Calculated properties

At the DFT-PBEsol level, CsLaTe2 (11-20) in R-3m, no. 166 (t_film = 11.7 Å) shows an ionisation energy of 4.10 eV.

At the HSE12s level, a neutral sulfur vacancy defect (next to 2 Mo and 1 W) in a sheet of NbW2Mo2S10 (supercell size: 30 atoms) (remark: doubtful: this k-mesh is coarse for a metal) shows a work function φ of 6.03 eV.

According to DFT-PBEsol, AgAu3Sn in C2/c, no. 15 has a bulk modulus K of 127 GPa.

At the DFT-r2SCAN level, Zr2TiC2 (010) in C2/m, no. 12 (t_film = 9.3 Å) shows a surface energy γ of 1.70 J m-2.

At the DFT-r2SCAN level, ordered InZr0.5Ti0.5F5 in Cm, no. 8 (remark: doubtful) shows a me* of 8.88 mₑ.

According to DFT-r2SCAN, Rb2NaMnH6 (11-20) in P-3m1, no. 164 (t_film = 11.9 Å) has a surface energy γ of 0.28 J m-2.

According to DFT-PBEsol, Li2MgZrS4 in P2/m has a mean nearest-neighbour (NN) distance of sulfur for a coordination number of 6 of 2.589 Å.

At the N12 level, LiSn3BiTe5 (11-20) in R3m, no. 160 (t_film = 8.8 Å) (remark: doubtful: it includes the strain energy of another functional's geometry) shows a surface energy γ of 0.18 J m-2.